Computed values

* Si(100)-(2×1) surface with every surface dimer terminated by one H per atom, etch step (*Si)2(*SiH)SiH + H(g) → (*Si)(*SiH)SiH2 + *Si• (H• breaking the Si-Si back bond), 1.18 nm² cell: r²SCAN+rVV10 (remark: this method missed its lab check on barriers; no saddle was found; semilocal DFT tends to lower or remove radicals' barriers) activation barrier from the start of the path 0.00 eV
* H-terminated GaN(0001)-(2×2) with N adatoms, reaction B(C2H5)3(g) + H* → B(C2H5)2* + C2H6(g) (exchange with a surface group; the molecule's C atom bonds to the surface group's H atom, and the rest of the molecule stays on the surface) at a surface N adatom, 1.05 nm² cell: ωB97M-V//r²SCAN+rVV10 (remark: not checked against measurements; a higher saddle may lie on the way) ΔE‡ (from an intermediate) 1.86 eV, transition-state energy relative to the separated reactants -0.81 eV, reverse activation energy from an intermediate 1.93 eV
* α-cristobalite SiO$_2$(101) with 4.9 single Si-OH groups per nm², reaction O-AlMe(OiPr)* + H2O → O-Al(OH)(OiPr)* + CH4 (co-reactant's ligand exchange; following O-H* + AlMe2(OiPr) → O-AlMe(OiPr)* + CH4; the grafted Al is bonded to one O and one OH of the surface), 1.63 nm² cell: rev-vdW-DF2//r²SCAN+rVV10 (remark: r2SCAN+rVV10 missed its lab check on barriers; a lower path may exist) activation barrier relative to the adsorbed state 1.23 eV, transition-state energy relative to the separated reactants 0.38 eV, activation energy of the reverse reaction starting from the adsorbed products 1.92 eV
* (0001)-oriented β-Si$_3$N$_4$ covered by NH$_2$ and NH species at respective areal densities of 6.0 and 6.0 per nm², etch step (*N)2(*NH)SiBr + H2O(g) → (*N)2SiBr(OH)···*NH2 (H2O adding across the Si-N back bond (to *NH)), 1.50 nm² cell: HSE06-D3(BJ)//r²SCAN+rVV10 with a ωB97M-V cluster correction (remark: r2SCAN+rVV10 missed its lab check on barriers; a lower path may exist) activation barrier relative to the adsorbed reactants 2.19 eV, transition-state energy relative to the separated reactants 1.72 eV
* bare Pt(111), reaction SiMe3(NMe2) → SiMe3* + NMe2* (dissociative adsorption), 1.07 nm² cell: rev-vdW-DF2//r²SCAN+rVV10 (remark: r2SCAN+rVV10 missed its lab check on barriers; its electronic state is in doubt) activation barrier relative to the adsorbed state 0.97 eV, transition-state energy relative to the separated reactants -0.23 eV, activation energy of the reverse reaction 0.75 eV, overall activation energy, largest rise from any state to a later one 0.97 eV
* amorphous hydrogenated silicon with 10 at.% hydrogen content (simulated as H$_{12}$Si$_{108}$), reaction Si-Si + NH3 → Si-NH2 + H-Si of one molecule with one Si-Si bond, at one 2.36 Å bond picked as typical, with the attacked Si bonded to 4 Si, and the leaving Si to 4 Si at angles of 88°, 102° and 111° to the bond: r²SCAN on r²SCAN+rVV10 geometries (remark: barely checked against measurements; a learned potential made the glass; other bonds change too; probably about 0.2 eV too low, to judge by coupled cluster on molecules; includes the molecule's move from another atom, where it may react more easily; a higher saddle may lie on the way) barrier height from the molecule's lowest-energy configuration adjacent to the bond 2.02 eV
* otherwise H-passivated 4H-SiC(000-1), reaction SiH2(g) → SiH2* (addition to dangling bonds; one Si atom bonds to the bare site) at a bare C atom, a neighbouring C bears H, 0.98 nm² cell: r²SCAN+rVV10 (remark: this method missed its lab check on barriers; no saddle was found) E$_a$ (relative to the path's starting point) 0.00 eV
* amorphous Si$_{44}$O$_{66}$ cell representing SiOₓ at x = 1.5, reaction Si-Si + NH3 → Si-NH2 + H-Si of one molecule with one Si-Si bond, mean over 3 typical bonds: r²SCAN+rVV10 (remark: barely checked against measurements; the glass is a bond-switching model; probably about 0.2 eV too low, to judge by coupled cluster on molecules; many such bonds gave no path; at some sites it includes the molecule's move from another atom, where it may react more easily) barrier height from the molecule's lowest-energy configuration adjacent to the bond 3.06 eV